First-principles data

[GGA-PBEsol] matteuccite (NaH3SO5), N_O defect (site 5 of 5), 10% N (remark: doubtful): highest spin magnetic moment among all atomic sites = 0.263 Bohr magnetons